MoSi₂ (C11b structure) with Mo replaced by P at the (112)[1-10] STGB, areal solute density 2.44 atoms/nm² by r2SCAN meta-GGA => shortest phosphorus-silicon distance 2.42 Å, shortest phosphorus-molybdenum distance 2.48 Å, Δδ_n (normal expansion, relative to clean GB) 0.16 Å
P substituting for Si at the (131) twin boundary in C54 TiSi2, 2.74 solute atoms per nm², with a the shortest axis and c the longest by r2SCAN meta-GGA => shortest phosphorus-silicon distance 2.48 Å, shortest phosphorus-titanium distance 2.49 Å, Bader-analysis charge state of the phosphorus solute (negative = electrons gained) -1.33 e, Δδ_n (normal expansion, relative to clean GB) 0.03 Å